Simulation summary

compound, space group, system, functional, remark, result
amorphous SiO2 with 4.1 OH per nm², -, "dicobalt hexacarbonyl tert-butylacetylene adsorbed, 1.45 nm² cell", transition-state theory on ωB97M-V//r²SCAN+rVV10, not checked against measurements; its electronic state is in doubt; one patch of a glass that a learned potential made; the slab has a lower form, Arrhenius activation energy for molecular desorption (250 °C) 1.04 eV; base-10 logarithm of the rate constant for desorption of the intact molecule in s⁻¹ at 150 °C 7.1; base-10 logarithm of the rate constant for desorption of the intact molecule in s⁻¹ at 250 °C 9.5; base-10 logarithm of the rate constant for desorption of the intact molecule in s⁻¹ at 350 °C 11.1; base-10 logarithm of the rate constant for desorption of the intact molecule in s⁻¹ at 450 °C 12.2
Al at the Σ5 (001) twist grain boundary in bcc Mo, -, "substituting on the most open Mo site, one solute atom per 0.99 nm²", DFT (r2SCAN), this method missed its lab check, segregation energy relative to a substitutional site in bulk Mo (negative = favorable segregation) -0.02 eV
bare Ru(0001), -, "reaction Hf(NEtMe)4 → Hf(NEtMe)3* + NEtMe* (Hf(NEtMe)4 = tetrakis(ethylmethylamido)hafnium) at a full inhibitor layer of acetylacetone (enol) (bound by Hacac → C5H7O2* + ½ H2; 2.5 per nm²), 1.57 nm² cell", rev-vdW-DF2//r²SCAN+rVV10, "not checked against measurements; the inhibitors move aside, over an unknown barrier", "transition-state energy relative to the separated reactants 1.01 eV; energy barrier with respect to the adsorbed state 2.00 eV; ΔETS, inhibited minus uninhibited surface, each at its best site 3.32 eV; reaction energy from the separated reactants to the adsorbed products -0.87 eV"
monoclinic hafnia, -, "gold dopant on a hafnium site (Au_Hf), net spin moment: 0 μB for charge +1, 1 μB for charge 0, metastable defect configuration for charge 0", HISS, one charge is never the lowest (negative U); this method missed its lab check, donor level (0/+) above Ev 2.12 eV; donor level (0/+) below Ec 4.45 eV
a-InGaO (In:Ga = 3:1), -, "O atom (bonded to 3 In; 3.71 Å from the defect) at interstitial H (charge -1; as a hydroxyl; nearest metals In at 2.7 Å, In at 2.7 Å, In at 2.7 Å, In at 2.8 Å and In at 2.9 Å)", DFT (r2SCAN), "not checked against measurements; a learned potential made the glass; it may ionize in a larger cell; metals trap two of the electrons, and in HSE06 such forms are almost never as stable as charge +1; without the cell's charged background, about 0.2 eV higher per unit of positive charge; with the core hole its sign may differ", "initial-state ΔBE(O 1s) vs. the O mean in the defect-free film -0.33 eV; O 1s BE shift (initial state only, same atom, defective minus pristine) -0.29 eV"
"AlCl3(ads) on a-Al2O3, OH site density 7.2 /nm²", -, associative (non-dissociative) adsorption at 0.90 nm⁻², ωB97M-V//r²SCAN+rVV10, "not checked against measurements; one small patch, and a learned potential made the glass; the surface is metastable, as it has a lower form; a bond of the surface opens", "adsorption energy per half Al2Cl6 molecule consumed, free Al2Cl6 as reference -2.12 eV"
"bare Si(100), with buckled dimers (p(2×2))", -, "band of the rock of CH3 bonded to Si (mixed with the antisymmetric Si-C stretch of CH3 bonded to Si; the 3rd highest in wavenumber of 3 such; 3 modes per cell) at the reacting site after the step SiMe3Cl → SiMe3* + Cl*, 1.2 nm² cell", DFT (PBEsol), the product may have lower forms, intensity-weighted mean harmonic frequency 675 cm⁻¹
IGZO, P2/m, "vacancy–aluminum complex (V_O–Al_Ga), ordered-cation cell, O site, neighbours 1 Ga + 3 In, d_avg = 2.15 Å, M = 1 μB (q = +1), M = 0 μB (q = 0), metastable at q = 0", DFT (r2SCAN), "one charge is never the lowest (negative U); the pair isn't bound at some charges; one charge would lose its carrier to a band; such barriers missed their lab check, and real ones can be far lower", "classical barrier to electron trapping by the defect in charge state +1, from configuration-coordinate curves 0.22 eV; ΔEb for hole capture, q = 0 (classical, from potential energy curves along the configuration coordinate) 0.31 eV"
W(110) (clean surface), -, "reaction Mo(CO)6 → Mo(CO)5* + CO* at a full inhibitor layer of acetic acid (bound by AcOH → C2H3O2* + ½ H2; 7.4 per nm²), 1.48 nm² periodic slab, gas held at 10 Pa", transition-state theory on r²SCAN+rVV10, "not checked against measurements; a structure isn't fully relaxed; from a constrained structure, not a true saddle; the final products' energy is unknown; the inhibitors move aside, over an unknown barrier; with estimated vibrations", "log10 of the net rate per site in s⁻¹ at 150 °C, ignoring competing reactions -68.1; log10 of the net rate per site in s⁻¹ at 250 °C, ignoring competing reactions -55.6; log10 of the net rate per site in s⁻¹ at 350 °C, ignoring competing reactions -47.1"
Cu(111) (clean surface), -, "reaction SiMe(NMe2)3 → C7H20N3Si* + H* (by C-H scission; SiMe(NMe2)3 = tris(dimethylamino)(methyl)silane), 0.88 nm² supercell", r²SCAN+rVV10, not checked against measurements, reaction energy from the separated reactants to the adsorbed products -0.56 eV
HCOO adsorbed on Co(0001), -, surface cell area 0.85 nm², r²SCAN+rVV10//rev-vdW-DF2, not checked against measurements, "E_f/adsorbate (mean) at 1.2 per nm², gas references H2O, CH4 and H2 1.16 eV; E_f/adsorbate (mean) at 2.4 per nm², gas references H2O, CH4 and H2 1.14 eV; E_f/adsorbate (mean) at 3.5 per nm², gas references H2O, CH4 and H2 1.10 eV; E_f/adsorbate (mean) at 4.7 per nm², gas references H2O, CH4 and H2 1.07 eV; E_f/adsorbate (mean) at 5.9 per nm², gas references H2O, CH4 and H2 1.13 eV; E_f/adsorbate (mean) at 7.1 per nm², gas references H2O, CH4 and H2 1.17 eV"
amorphous Ga2O3, -, "Ga atom (bonded to 5 O; 3.99 Å from the defect) at interstitial H (charge -1; as H on metal; nearest metals Ga at 1.6 Å, Ga at 2.5 Å, Ga at 2.6 Å, Ga at 2.8 Å and Ga at 3.7 Å)", LAK on r²SCAN geometries, such values missed their lab check; a learned potential made the glass; usually not the lowest form at this charge; includes a lasting rearrangement of the glass, ⁷¹Ga quadrupole coupling constant (C_Q) -11.7 MHz